{"compound": "orthorhombic Al2GaAs3", "space_group": "Pmn21", "system": "(100) surface plane, 8.0 Å thick", "method": "r²SCAN+SOC", "ionization potential [eV]": 5.51}